Calculated properties

## SnAg5 (P-62m), +2% (0001) biaxial strain
r²SCAN results
remark: without LO-TO splitting
top optical phonon: 155 cm-1

## B3GaN4 (P3m1)
r²SCAN results
remark: without LO-TO splitting
top optical phonon: 1237 cm-1